When the band of the bend of SiH bonded to Ge and two Si (2 modes per cell) at the reacting site after the step H* + H* → H2(g) (at two bonded surface atoms (Si-H and Ge-H)) on Si(110):H (1.3 nm² cell) is calculated with r²SCAN+rVV10 (remark: the product may have lower forms), the harmonic wavenumber (intensity-weighted mean) is 622 cm-1 and the harmonic wavenumber with D in place of H is 460 cm-1. When the etch step (*Ge)2SiCl2 + HCl(g) → (*Ge)SiCl3 + *GeH (HCl breaking the Si-Ge back bond; once the site has reacted with 1 Cl2) on dimerized Si0.5Ge0.5(100)-(2×1) with all dimer atoms singly capped by chlorine (at the Si that starts bonded to Cl at 2.03, Cl at 2.09, Ge at 2.37 and Ge at 2.43 Å, whose 2.37 Å bond breaks, 1.22 nm² cell) is calculated with HSE06-D3(BJ)//r²SCAN+rVV10 (remark: r2SCAN+rVV10 missed its lab check on barriers; a lower path may exist; includes the strain of a crowded layer; one random arrangement of the alloy; other bonds change too), the activation barrier (from the adsorbed state) is 1.80 eV, the transition-state energy (relative to the separated reactants) is 1.61 eV, the reverse barrier is 1.48 eV and the overall barrier (largest rise from any state to a later one) is 1.80 eV. We ran RPBE on a Ru monomer on Ir(100) (remark: the same calculation in r2SCAN+rVV10 missed its lab check on barriers) and found that its hopping diffusion barrier in the easiest direction is 1.039 eV and its barrier for exchange with a surface atom is 0.740 eV. We ran one-shot HSE06 on r²SCAN+rVV10 orbitals and geometries on a free-standing HfO2 slab (parent phase: monoclinic P21/c, orientation: (-111), cation layers: 4) (bare) (remark: this method missed its lab check; the k-mesh can miss a band edge) and found that its ionisation energy (from the bulk band edge, mean of both faces) is 8.01 eV. We ran RPBE on the Σ29 (423)[11-2] symmetric tilt grain boundary in CsCl-type IrAl (remark: not checked against measurements) and found that its work of separation is 2.77 J/m². We ran r²SCAN+rVV10 on TiF4 adsorbed on the clean m-ZrO2(-111) surface (coverage 0.75 per nm², intact) and found that its net Bader charge on the adsorbate is -0.38 e and its vacuum level shift on adsorption is 0.76 eV. When the removal of one surface atom as AlCl3(g) on AlN(10-10), with one NH2 on each top Al and one H on each top N, after adsorbing 6.5 HCl per nm² (0.93 nm² cell) is calculated with RPBE//r²SCAN+rVV10 (remark: not checked against measurements; an upper bound), the removal energy (at the easiest site found, with any ligands taken from the surface) is 4.48 eV. When a freestanding Hf0.5Zr0.5O2 membrane with (001) faces and 6 cation layers, derived from the polar oIII polymorph (Pca2_1) (polar axis c, Hf and Zr in alternate planes, 1×2 cell, with 2 × (OH⁻ added on the positive face and H⁺ added on the negative face), doped with 2 La for Hf and 1 O vacancy per 53 Å² cell, dopants in the middle layers) is calculated with LDA on r²SCAN+rVV10 geometries (remark: not checked against measurements; the doped film is only metastable), the solution energy (taking up hexagonal La2O3 and giving off monoclinic HfO2) is 0.299 eV per La. When cubic AlScAu2 in Fm-3m, cubic is calculated with PBEsol + Boltzmann transport with electron-phonon scattering (remark: the same calculation in r2SCAN missed its lab check; the phonons aren't converged), the phonon-limited resistivity at 295 K is 39.2 μΩ cm and the electron mean free path at 295 K, as ρλ over the phonon-limited resistivity is 2.59 nm. When one Pd atom on free-standing monolayer 1H-NbS2 with two S vacancies, one in each face and as close as they can be (where it lands, in a periodic sheet of 46 atoms) is calculated with rev-vdW-DF2, the work function (on the atom's side) is 5.98 eV. When a Ga atom (bonded to 4 O at 1.84 to 1.90 Å) in non-crystalline In–Ga–Zn oxide with [In]:[Ga]:[Zn] = 4:2:3 (defect-free, quenched sample 3) is calculated with HSE06 on r²SCAN geometries (remark: such values missed their lab check; a learned potential made the glass), the quadrupole coupling C_Q of ⁷¹Ga is -22.2 MHz. We ran r²SCAN+rVV10//rev-vdW-DF2 on CH2CCHCC(a) → CHCCHCC(a) + H(a) on NiAl(110)-Al/Ni (remark: the same calculation in rev-vdW-DF2 missed its lab check) and found that its activation barrier from the adsorbed reactant is 1.09 eV.